Crystal, Space group, Case, Theory, Remark, Result
AlB₂N₃, "I4̄m2, #119", under an applied pressure of 4.5 GPa, HSE06, -, calculated energy gap 4.58 eV
CsHgNaTe₂, "I4̄m2, #119", -, PBEsol, -, average electron effective mass 0.08 m0
Sr3OS2, P-3m1, -, LDA, -, C13 45.58 GPa; C33 113.4 GPa; C44 52.64 GPa; ν_VRH 0.263; longitudinal sound velocity vl (polycrystalline) 5.284 km s⁻¹; polycrystalline transverse sound velocity 2.999 km s⁻¹
AlO₄V, "Cmcm, #63", -, HSE06, -, calculated minimum vertical band gap 4.747 eV
AlBa₂O₆Ta, "Fm3̄m, #225", -, r²SCAN, -, atomic volume 12.7 Å³/atom
SnGe2, P-3m1, +0.5% biaxial strain in the (0001) plane, HSE06, -, calculated energy gap 0.00 eV
KScS2, P-3m1, -, PET-OMAD-S+D3(BJ) (machine-learned potential), -, modulus of rigidity (Hill average) 34.05 GPa; Hill-averaged Young's modulus 84.75 GPa; C11 102.0 GPa; C12 32.04 GPa; C13 28.18 GPa; C33 117.5 GPa
F₂O₃Sr₂Zr, "P4/nmm, #129", using the Sr₂TiO₃F₂ cell parameters, r²SCAN, -, average distance from each atom to its closest neighbor 2.168 Å; average Zr-site bond length (5 nearest neighbors) 1.990 Å
IrRh₇, "Fm3̄m, #225", -, PBEsol, without LO-TO splitting, ω_max(Γ) 248 1/cm
Hf2ZrC3, I4/mmm, -, PBEsol, -, ab-plane electron-phonon resistivity at 300 K 15.63 μΩ cm; c-axis ρe-ph at 300 K 15.53 μΩ cm; electron-phonon coupling constant λ 0.173; electron MFP at 300 K 22.17 nm
BiCuSr, "P6₃/mmc, #194", -, HSE06, -, E_f -0.69 eV/atom
Cu₂GdIn, "Fm3̄m, #225", -, r2SCAN+SOC, -, magnetization M 1.79 μ_B/atom
PbMg3Se2Te2, Amm2, -, rSCAN, doubtful: it includes the strain energy of another functional's geometry, E_f -1.02 eV/atom
Y2Sc2GaN5, Immm, -, r2SCAN+rVV10, -, atomic volume 12.4 Å³/atom
CdMgS₃Zn, "P6₃mc, #186", -, PBEsol, -, C13 44.45 GPa; C33 110.7 GPa; C44 17.37 GPa; ν_VRH 0.353; longitudinal sound velocity vl (polycrystalline) 4.951 km s⁻¹; polycrystalline transverse sound velocity 2.363 km s⁻¹
ZrMn2O6, P-31m, -, mTASK, not the ground state, magnetization M 0.67 μ_B/atom
Hf₂O₆Ti, "P3̄1m, #162", -, SevenNet-0 (machine-learned potential), -, C44 125.4 GPa; ν_VRH 0.287; longitudinal sound velocity vl (polycrystalline) 6.502 km s⁻¹; polycrystalline transverse sound velocity 3.554 km s⁻¹; θD from the mean sound velocity 519.9 K
HfZrTiS6, Cm, -2.4% uniaxial strain along [010], PET-OMAD-S+D3(BJ) (machine-learned potential), -, strain energy per atom 4.588 meV atom⁻¹; uniaxial stress (tension positive) -3.208 GPa
AuCu₄Sn, "F4̄3m, #216", -, WC, -, density of states N(E) averaged over approximately EF ± 0.2 eV 0.361 states/eV per atom
CaInOY₂, "P4/mmm, #123", -, HSE06, without LO-TO splitting, ω_max(Γ) 362 1/cm
AgZn, "R3̄m, #166", -, HSE06, -, density of states N(E) averaged over approximately EF ± 0.2 eV 0.239 states/eV per atom; average Fermi velocity 13.76 10⁵ m/s
F₅GaKRb, "Pmmm, #47", -, DD-RSH-CAM, -, calculated minimum vertical band gap 12.87 eV
FNa₃Te, "Pm3̄m, #221", under an applied pressure of 6 GPa, QSGW, -, calculated minimum vertical band gap 5.779 eV
Co₂Mo₃Ni, "P6̄m2, #187", using the Mo₃Ru₂Ni cell parameters, vdW-DF-cx, doubtful, magnetization M 0.18 μ_B/atom